Computed values

Formula  Space group  Method  Remark  Result  measured
Pd4AuIn3  P4/mmm  r2SCAN meta-GGA  -  mean net atomic charge of Pd from Bader analysis -0.44 e; mean net atomic charge of Au from Bader analysis -0.36 e; mean net atomic charge of In from Bader analysis 0.71 e  -
Ho2S3  Pnma  r2SCAN meta-GGA  -  energy offset between the first and second valence bands 0.23 eV  -
Sr₈Rh₃TiO₁₆  I4̄2m  r2SCAN meta-GGA  -  Js 0.091 T; spin polarization at the Fermi level -100 %  -
La₃PTe₂  Immm  r²SCAN+rVV10  -  band center ε_5s − EF of occupied Te states -12.06 eV; tellurium 5p occupation number per atom 4.4; band center ε_5p − EF of occupied Te states -3.80 eV  -
Mg3Ga4  Immm  r2SCAN meta-GGA  -  imaginary part of the interband dielectric function at 0.5 eV 101; imaginary part of the interband dielectric function at 0.75 eV 104; imaginary part of the interband dielectric function at 1 eV 68; imaginary part of the interband dielectric function at 1.25 eV 41; imaginary part of the interband dielectric function at 1.5 eV 32; imaginary part of the interband dielectric function at 2 eV 30  -
C₁₇H₁₄FeO₃  P1̄  r²SCAN+rVV10  -  energy offset between the first and second valence bands 0.01 eV  -
InTe  P6̄m2  r²SCAN+rVV10  -  density of states effective mass for electrons 0.34 m_0; effective density of states in the conduction band at 300 K 4.9e+18 cm⁻³; energy separation to the next conduction band 0.11 eV; effective mass (holes) 0.24 m_0; hole DOS mass mdh 0.44 m_0; effective density of states for holes at T = 300 K 7.4e+18 cm⁻³  InTe (tetragonal, I4/mcm): hole mass 0.26 m_e
YbAl₂Ge₂  P3̄m1  r2SCAN meta-GGA  metallic, and in good metals electrons carry most of the heat  Pugh ratio (K/G) 1.54; longitudinal wave velocity 4.63 km/s; shear wave velocity 2.73 km/s; mean acoustic wave velocity 3.02 km/s; TD 327 K; minimum phonon thermal conductivity 0.74 W/m·K  -
Ba₂ZnHfS₅  Cmc2₁  r²SCAN+rVV10 shifted to the HSE06 gap  -  calculated offset of the absorption onset above the band gap 0.49 eV; lowest photon energy with direct absorption coefficient α_dir ≥ 10 μm⁻¹ 3.72 eV; direct-transition absorption coefficient α(589 nm) 0.31 per μm; ideal solar conversion efficiency of a 0.5 micron thick PV cell without phonon-assisted absorption 10.8 %  -
Ti3CuAl2C  Fd-3m  r2SCAN meta-GGA  -  small-sphere absorption in water over the 400–700 nm range 14 μm²/μm³; small-sphere absorption in water over the 700–1350 nm range 4.4 μm²/μm³  -
La2TeO6  P212121  r2SCAN meta-GGA  -  energy offset between the first and second valence bands 0.00 eV  -
SnNTe  P21/c  HSE06 hybrid DFT  -  calculated E_gap 0.92 eV  -
Ba₂BiNpO₆  C2/m  r2SCAN meta-GGA  -  V/N 17.0 Å³ per atom  -
CaAcSnN₃  Pmmn  r2SCAN meta-GGA  -  tin 5p occupation number per atom 1.3; centre of gravity of the occupied Sn 5p states with respect to the top of the valence band -3.38 eV; nitrogen 2p occupation number per atom 4.2; centre of gravity of the occupied N 2p states with respect to the top of the valence band -1.93 eV  -
IrO₃  R3̄c  r2SCAN meta-GGA  -  electronic DOS at the Fermi energy 0.44 per eV per atom  -
CaYAg6  Pm-3  r2SCAN meta-GGA  -  dNN(Ag–Ag) 2.72 angstrom; Ca–Ag nearest-neighbor distance 3.05 angstrom; Y–Ag nearest-neighbor distance 3.05 angstrom  -